Simulation summary

compound & space group & case & method & remark & result \\
\hline
IrAl & Pm-3m & free-standing 0.49 nm diameter [110] nanowire, 6 atoms per unit cell, composition Al3Ir3 & PBEsol on rescaled r²SCAN geometries & functionals differ widely on its moments; its moments gain little, and may vanish with more k-points & maximum magnetic moment per atomic site 0.00 Bohr magnetons \\
gaseous CoH(N(SiH3)2)Cp(CO) & - & - & ωB97X-D3(BJ) & - & dipole moment μ 4.90 D \\
HfZrO4 & Pc & Ti at the Hf position, polar orthorhombic phase, Hf and Zr in alternate (001) planes, charge -1, spin 1/2, about C1 symmetry, nucleus: Ti with 7 O at 2.03 to 2.42 Å, part of the defect and with the most spin & HSE06 hybrid DFT & not checked against measurements & ⁴⁷Ti quadrupolar coupling constant 61.1 MHz; asymmetry parameter η 0.33 \\
amorphous indium zinc oxide with an atomic In:Zn ratio of 2:1 & - & O atom (neighbours Zn at 1.97 Å (which has 4 O), In at 2.11 Å (4 O), In at 2.17 Å (6 O); 2.33 Å from the defect) at an O vacancy (charge +2; the missing O was bonded to 3 In and 1 Zn; nearest metals In at 2.1 Å, In at 2.2 Å, Zn at 2.3 Å, In at 2.7 Å and Zn at 3.2 Å) & LAK ΔSCF on r²SCAN geometries & not checked against measurements; a learned potential made the glass; includes a lasting rearrangement of the glass; without the cell's charged background, about 0.2 eV higher per unit of positive charge & core-electron binding energy shift ΔCEBE of O 1s from the O mean in the defect-free film 0.15 eV \\
Y-for-Al substitution at the (10-10) 180° domain wall of wurtzite-structure AlN & - & zigzag IDB*, ε_xx = ε_yy = +2% with z along the polar axis, charge q = 0, 1 defect per 93 Å² of domain wall & r²SCAN on r²SCAN+rVV10 geometries & not checked against measurements & binding energy between defect and domain wall, E_b > 0 for attraction 0.141 eV; energy difference between the two domains (absolute value) 0.000 eV \\
unsupported (101) slab of rutile SnO2 (space group P42/mnm) containing 6 cation layers & - & before adsorption & r²SCAN on r²SCAN+rVV10 geometries & not checked against measurements & surface formation energy (mean of both faces) 1.7 J m⁻²; excess energy over the rutile-type (P42/mnm) bulk crystal 487.3 meV per cation; absolute value of the vacuum-level discontinuity across the film 0.00 eV \\
Ti & P6_3/mmc & randomly placed interstitial H atoms, N_defects/N_sites = 12.0/100 & DFT (PBEsol) & - & r.m.s. atomic displacement √⟨u²⟩ relative to the lattice sites 0.06 angstrom; largest principal strain against the perfect crystal at equal volume (in any cell, uncertain by up to 2 points) 1.3 %; average number of Ti neighbors per interstitial atom 6 \\
(101) surface of α-cristobalite SiO2 with 4.9 Q³ silanols per nm² & - & reaction O-H* + AlHMe2 → O-AlMe2* + H2 (first ligand exchange), calculated in a cell of 1.63 square nanometers & r²SCAN+rVV10 & charges from the smooth valence density & effective Bader charge at the TS geometry of the Al atom taking part in the reaction 2.31 e \\